First-principles data

AMSET without the carriers' screening of phonons (r2SCAN's bands fitted to HSE06's, with spin-orbit coupling) predicts that InAuSiTe<sub>4</sub> in P222 has an n-type Seebeck coefficient S (10¹⁹ cm⁻³, 900 K, AMSET) of -293 μV K⁻¹, a polar optical phonon scattering rate of electrons in the pure crystal at 900 K of 82.1 per ps, a Fröhlich scattering fraction for electrons in the impurity-free crystal at 900 K of 89 % and an AMSET n-type conductivity at 900 K for n = 10¹⁹ cm⁻³ of 99 S/cm.
DFT-r2SCAN predicts that Cd<sub>2</sub>Pt<sub>5</sub>Ti in P4/mmm has an enthalpy of formation of -0.6 eV atom⁻¹.
DFT-r2SCAN predicts that the (001) surface of TiV2B2N in Pmmn has a surface energy γ of 1.4 J m-2.
r2SCAN+rVV10 gives ZnCd<sub>2</sub>BeAs<sub>8</sub> in P1 an enthalpy of formation of -0.1 eV atom⁻¹.
Boltzmann equation in PET-MAD, on a structure that the potential relaxed and DFT didn't predicts that ZrGeO<sub>4</sub> in I4<sub>1</sub>/a (temperature: 300, grain: 20) has a Tr(κ<sub>L</sub>)/3 at 300 K (BTE, ML interatomic potential) of 12.94 W/(m K), a maximum directional lattice thermal conductivity κ<sub>lat</sub> at T = 300 K (BTE with MLIP force constants) of 15.02 W/(m K), a lattice contribution to the thermal conductivity at 300 K, minimized over direction (Boltzmann equation, ML interatomic potential) of 8.77 W/(m K), a MLIP-based Boltzmann-transport lattice thermal conductivity anisotropy (highest/lowest direction) at 300 K of 1.71, a κ<sub>L</sub>,avg (300 K, isotopically pure, BTE, MLIP) of 13.24 W/(m K) and an average phonon broadening relative to mode frequency at 300 K from the BTE with a machine-learning force field of 1.12 %.
Eliashberg theory (on r2SCAN's linear response, with PBEsol's spin-orbit correction) predicts that ScTi2W2MoC6 in R3m (spin-orbit: if heavy) has an isotropic Migdal–Eliashberg critical temperature of 5.5 K, a T<sub>c</sub> (anisotropic Eliashberg, r2SCAN, any SOC correction included) of 6.1 K, a total EPC strength of 0.70, an Allen-Dynes logarithmic average frequency ω<sub>ln</sub> (r2SCAN, any SOC correction included) of 20.9 meV, a γ (r2SCAN, with SOC correction if any) of 9.90 mJ/(mol K²) and a clean-limit London penetration depth (r2SCAN, with any spin-orbit correction) of 107 nm.
DFT-r2SCAN predicts that Sn<sub>7</sub>As<sub>6</sub>Te in R-3 has a V/N of 25 Å^3/atom.
r2SCAN+rVV10 predicts that InRuMoLi in F-43m has an enthalpy of formation of -0.1 eV atom⁻¹.